Q: What does AFQMC give for AuI (P-3m1)?
A: The energy of cohesion is 2.406 eV per atom.
When AuI (P42/ncm) is measured, the cohesive energy is 117.4 kcal/mol (298 K).

Task: estimate the AFQMC result for SnHgS2 (P3m1).
Answer: energy of cohesion 2.827 eV per atom

Task: estimate the AFQMC result for Sn2AsPS6 (R3).
Answer: energy of cohesion 3.447 eV per atom

Task: estimate the AFQMC result for ordered Cd0.5Mg0.5S0.5Se0.5 (Pmm2).
Answer: energy of cohesion 3.245 eV per atom